[SCAN] cubic TaNiCuAl (space group #216): formation energy per atom = -0.34 eV per atom